First-principles data

| crystal | symmetry | system | functional | remark | WF [eV] |
|---|---|---|---|---|---|
| Mg<sub>3</sub>Y<sub>3</sub>CuZn<sub>2</sub>(10-10) slab | P-62m, No. 189 | 12.8 Å film | r2SCAN | - | 3.09 |
| SrNi4In2 | I4/mcm | (101) surface, 11.0 Å film | r2SCAN+rVV10 | - | 3.61 |
| Ti<sub>2</sub>FeIr(110) slab | P4/mmm, No. 123 | 4.2 Å film | r2SCAN | doubtful | 4.25 |
| HfV<sub>2</sub>Ga<sub>4</sub>(101) slab | I4/mmm, No. 139 | 16.0 Å film | vdW-DF3-opt1 | - | 4.78 |
| Ca<sub>2</sub>C<sub>2</sub>At(010) slab | C2/c, No. 15 | 8.5 Å film | SG4 | - | 2.28 |
| Sc<sub>2</sub>Ti<sub>2</sub>CBi<sub>2</sub>(001) slab | I4/mmm, No. 139 | 7.4 Å film | PBEsol | - | 3.13 |
| Sc4TiAs5 | I4/m | (100) surface, 8.4 Å film | PBEsol | - | 4.10 |
| HfPt<sub>3</sub>Pd<sub>4</sub>(010) slab | Immm, No. 71 | 8.0 Å film | TM | - | 4.89 |
| Ru<sub>2</sub>CoAl<sub>3</sub>(101) slab | P4/mmm, No. 123 | 5.6 Å film | r2SCAN | - | 4.20 |
| ScCo<sub>6</sub>Ge<sub>6</sub>(10-11) slab | P6/mmm, No. 191 | 11.3 Å film | r2SCAN+rVV10 | - | 4.97 |
| Ba2Sr3Pd | Immm | (010) surface, 11.9 Å film | r2SCAN+rVV10 | - | 2.52 |
| MnFe<sub>2</sub>Pt<sub>2</sub>Ni(110) slab | P4/mmm, No. 123 | 3.8 Å film | PBEsol | not the ground state | 4.97 |